{"compound": "SiI3N(CH3)2/TaSi2(10-12) (Si-terminated)", "method": "rev-vdW-DF2", "shortest bond from adsorbate I to surface Ta [Å]": 3.04, "C-N bond length within the adsorbate [Å]": 1.48, "N-Si bond length within the adsorbate [Å]": 1.76, "longest Si-I bond length within the adsorbate [Å]": 2.53}
{"compound": "clean W(110)", "system": "bis(ethylcyclopentadienyl)ruthenium adsorbed on a full inhibitor layer of butanethiol (bound by BuSH → C4H9* + S* + ½ H2; 2.7 per nm²), 1.48 nm² supercell", "method": "transition-state theory on optB88-vdW//r²SCAN+rVV10", "remark": "not checked against measurements; with estimated vibrations", "Arrhenius activation energy of molecular desorption (250 °C) [eV]": 1.01, "log10 of the rate constant of molecular desorption in s⁻¹ (150 °C)": 6.2, "log10 of the rate constant of molecular desorption in s⁻¹ (250 °C)": 8.5, "log10 of the rate constant of molecular desorption in s⁻¹ (350 °C)": 10.1}
{"compound": "gaseous GaBr3(py)", "system": "name: tribromo(pyridine)gallium", "method": "binary-encounter-Bethe (BEB) theory on Hartree-Fock orbitals with an ωB97M-V threshold", "remark": "not checked against measurements", "peak total electron-impact ionization cross section [Å²]": 25.4, "electron energy at the peak of the ionization cross section [eV]": 70}
{"compound": "c-boron nitride", "system": "carbon interstitial", "method": "DFT-HSE06", "distance from the C atom to its nearest neighbour, N (charge +2) [Å]": 1.34, "distance from the C atom to its nearest neighbour, N (charge +1) [Å]": 1.22, "distance from the C atom to its nearest neighbour, N (charge 0) [Å]": 1.25, "distance from the C atom to its nearest neighbour, N (charge -1) [Å]": 1.30, "distance from the C atom to its nearest neighbour, N (charge -2) [Å]": 1.33}
{"compound": "the reaction Ti(NH3)I2* → Ti(NH2)(HI)I* on N/Ti-terminated TiN(100)", "method": "r²SCAN+rVV10//rev-vdW-DF2", "remark": "this method puts whole depositions too far uphill", "reaction energy (each species adsorbed separately) [eV]": 1.29}
{"compound": "Sn(NMe2)4 adsorbed on chlorinated rutile TiO2(110), with 2.6 terminal Cl and 2.6 bridging Cl per nm²", "system": "adsorbed as the whole molecule, 0.87 per square nanometre", "method": "r²SCAN+rVV10", "remark": "the gap nearly closes, so it's sensitive to the cell and method; a bond of the surface opens", "deformation energy of the surface [eV]": 1.36, "deformation energy of the adsorbate [eV]": 0.61, "interaction energy of the deformed adsorbate and surface [eV]": -3.16, "nonlocal dispersion term of the adsorption energy [eV]": -0.60}
{"compound": "amorphous In-Ga-Zn-O (In:Ga:Zn = 2:1:3)", "system": "Ga atom (bonded to 4 O; 2.76 Å from the defect) at interstitial H (charge -1; as a hydroxyl; nearest metals Ga at 2.4 Å, Zn at 2.5 Å, Zn at 2.5 Å, In at 2.5 Å and Zn at 2.6 Å)", "method": "LAK on r²SCAN geometries", "remark": "such values missed their lab check; a learned potential made the glass; it may ionize in a larger cell; metals trap two of the electrons, and in HSE06 such forms are almost never as stable as charge +1; includes a lasting rearrangement of the glass", "quadrupole coupling C_Q of ⁷¹Ga [MHz]": 18.2}
{"compound": "gaseous (SiMeCl2)2", "system": "name: 1,1,2,2-tetrachloro-1,2-dimethyldisilane", "method": "PBE0-D3(BJ)//ωB97X-D3(BJ)", "remark": "this method's mean absolute error is over its lab check's limit", "adiabatic electron affinity [eV]": 0.66}